Computed values

We ran r2SCAN meta-GGA on GeWO4 (space group I41/a) and found that its incompressibility is 272 GPa.
When TlVO3 (space group Pbcm) is calculated with r²SCAN+rVV10, the incompressibility is 41 GPa.
We ran r²SCAN+rVV10 on TlBaSnSbTe5 (space group Cmc21) and found that its incompressibility is 27 GPa.
We ran DFT (PBE) on Mo5Ni4As4 (space group I4/m) (ISPIN = 1) and found that its incompressibility is 202 GPa.
When NaMoReO6 (space group P4/nmm) is calculated with DFT (PBE), the incompressibility is 215 GPa.
When B2 ZrOs is calculated with r2SCAN meta-GGA, the incompressibility is 220 GPa.
We ran r2SCAN meta-GGA on EuTc5H4 (space group Cmmm) and found that its incompressibility is 177 GPa.
We ran r²SCAN+rVV10 on PtSi2As2 (space group C2) and found that its incompressibility is 129 GPa.